DFT results

1. 4H-SiC, As–S defect pair (As_{Si}–S_{C}), most favourable atomic arrangement for each defect charge: r2SCAN (remark: the pair may not be bound; its two charges lie on unlike sites or axes; not checked against measurements) (+3/+2) triple donor level above the valence band 0.88 eV, pressure coefficient of the (+3/+2) charge transition level with respect to the valence band edge 9 meV/GPa, pressure derivative of the (+3/+2) level depth below the conduction-band minimum -6 meV/GPa
2. α-quartz SiO2 (P3221), Hf–Li defect pair (Hf_{Si}–Li_{i}), charge 0, spin 1/2, about C2 symmetry, nucleus: Hf with 4 O at 1.94 to 2.05 Å, part of the defect and with the most spin: PBEsol on HSE06 geometries (remark: this charge is never the stable one) spin density integrated over the atom's Voronoi cell 0.509 electrons